Sr2ZrTiO6 in Fm-3m (+3% uniaxial strain along [111]) was studied in PBEsol, where its strain energy equals 7.350 meV per atom and its stress along the uniaxial loading direction (positive for tension) equals 6.034 GPa.